According to optB88-vdW//r2SCAN+rVV10, the reaction C4H11O3Si* + H2 → Si(nBu)(OH)3 + H* at a full inhibitor layer of butyltrihydroxysilane (bound by Si(nBu)(OH)3 + OH* → SiC4H11O3* + H2O; 3.6 per nm²) on a-Al2O3 slab with 7.2 surface OH per nm² (1.11 nm² cell) (remark: r2SCAN+rVV10 missed its lab check on layers' densities and losses; one patch of a glass that a learned potential made; the slab has a lower form) has an E_TS − E_IS, with the adsorbed state as initial state (IS) of 2.28 eV, a saddle-point energy relative to the isolated reactants of 2.23 eV, a ΔE, separated reactants → adsorbed products of 1.71 eV, an overall reaction energy, separated reactants to separated products of 3.19 eV and a byproduct desorption energy, E_des of 1.48 eV.
At the r2SCAN+rVV10 level, the reaction [C2H3O2]* + MoCp2H2 → H* + [C2H3O2]MoH(C5H5)2 (MoCp2H2 = bis(cyclopentadienyl)dihydridomolybdenum) at a full inhibitor layer of acetic acid (bound by AcOH + NH2* → C2H3O2* + NH3; 4.3 per nm²) on amorphous Si3N4 with 4.3 NH2 and 4.3 NH per nm² (1.16 nm² cell) (remark: not checked against measurements; its edge-sharing tetrahedra may be unusually reactive; one patch of a glass that a learned potential made; the slab has a lower form) shows a saddle-point energy relative to the isolated reactants of 2.36 eV, an E_TS − E_IS, with the adsorbed state as initial state (IS) of 3.20 eV, a ΔE, separated reactants → adsorbed products of 0.75 eV and an overall reaction energy, separated reactants to separated products of 1.33 eV.
According to rev-vdW-DF2//r2SCAN+rVV10, Mo(CO)6 adsorbed on a full inhibitor layer of diethyl sulfide (bound by Et2S → C2H5S* + C2H5*; 2.6 per nm²), less one molecule per cell, on bare Mo(110) surface (1.54 nm² cell) (remark: not checked against measurements; the adsorbed molecule has taken so much charge that it has all but reacted; the inhibitors move aside, over an unknown barrier; the reference layer relaxed to a lower form) has an energy change on adsorption of the intact molecule (negative if bound) of -3.54 eV.
At the HSE06-D3(BJ)//r2SCAN+rVV10 level, tricarbonyl(trimethylenemethane)ruthenium adsorbed on hydroxylated rutile SnO2(110) with terminal and bridging OH at 4.7 and 4.7 per nm² respectively (1.29 nm² cell) (remark: not checked against measurements; sensitive to the slab's thickness) shows an energy change on adsorption of the intact molecule (negative if bound) of -0.61 eV.